DFT results

Crystal & Symmetry & Method & Formation energy [eV atom⁻¹] \\
\hline
Ni3PbZn3 & Cmcm & r2SCAN & -0.14 \\
Ag4Cu4Ga4GdIn3Se15Te & P1 & r²SCAN+rVV10 & -0.58 \\
AgHgPd4Y & Cmmm & r2SCAN & -0.54 \\
Ge3O12Sb4 & I-43d & HSE06 & -1.49 \\
Ag12Mo4O17 & P-4 & r²SCAN+U & -1.00 \\
NaS3Th2 & P-3m1 & r2SCAN & -1.95 \\
CuNiTi & I4mm & r2SCAN & -0.31 \\
MnCrTiO7 & P-3 & r²SCAN+U+rVV10 & -2.11 \\
CsO5Sc3 & Pnma & r2SCAN & -3.45 \\
FeP6Pt & C2/m & r2SCAN & -0.51 \\
Cu2Ga5Ni & R-3m & r2SCAN & -0.19 \\
Sc4Te5 & I4/m & r2SCAN & -1.39 \\
SnGe2O6 & P42/mnm & HSE06 & -1.66 \\
Li4Bi3SbSe8 & R-3m & r2SCAN & -0.79 \\
AgCuIr2Y4 & P4/mmm & r2SCAN & -0.62 \\
CeSi & I41/amd & r2SCAN & -0.73 \\